When KMn3O6 (C2/c) is calculated with r2SCAN+U, the average volume per atom is 14.2 Å³ per atom.
When Y2Pt2In (P4/mbm) (compare: mixture) is calculated with BEEF-vdW, the E_f (BEEF-vdW) is -1.081 eV per atom, the Bayesian error estimate for the energy of formation (BEEF-vdW) is 0.146 eV per atom, the ensemble error estimate for the energy with respect to the mixture of competing phases is 16 meV per atom and the proportion of ensemble members predicting it to be more stable than the competing-phase mixture is 32 %.
We ran r2SCAN+rVV10 on Cu2HgGeSe2S2 (C2, monoclinic) and found that its average volume per atom is 21.2 Å³ per atom.
We ran derived from r2SCAN and from diffusion Monte Carlo on cohesion (with LDA's fixed nodes) on forsterite (Mg2SiO4) (Pnma) and found that its DMC cohesive energy density is 0.562 eV/Å³.
We ran r²SCAN on Cu2AlS3 (Cc, monoclinic) and found that its average volume per atom is 18.1 Å³ per atom.
When MoP4 (C2/c) is calculated with r²SCAN, the compression modulus is 143 GPa.
We ran r²SCAN on a La3CuSiS7(10-10) slab (P63, hexagonal) and found that its E_vac − E_VBM is 5.57 eV.
When HgInAsSe (P-4m2) is calculated with r2SCAN+rVV10, the mass per unit volume is 6.78 g/cm³, the energy relative to the most stable decomposition products is 76 meV per atom, the cohesive energy of the solid is 2.55 eV per atom and the DOS at the Fermi level is 0.02 per eV per atom.
When a C15 HfW2(331) slab (Fd-3m, cubic) is calculated with r²SCAN, the work function Φ is 3.80 eV.
We ran the RPA on formation and cohesion (on r2SCAN's orbitals) on Ba6N3Br2F (C2/m, monoclinic) and found that its ACFDT-RPA formation energy is -1.53 eV per atom and its E_coh (RPA) is 3.88 eV per atom.
When AgHg2AlTe4 (I-4, tetragonal) is calculated with r2SCAN+rVV10, the shear modulus is 15 GPa and the E is 40 GPa.
We ran HSE06, with r2SCAN's spin-orbit correction on Ba2CdTe3 (Pnma, orthorhombic) and found that its calculated band-gap energy (Eg) in the PV cell is 1.97 eV.